1. β-Si₃N₄, Pb on the Si site, charge -2, atom: N with 2 Si at 1.62 Å, 1.8 Å from the defect: r2SCAN Bader charge of N (ground state) -2.20 e, change in the Bader charge of N (from the perfect crystal) 0.11 e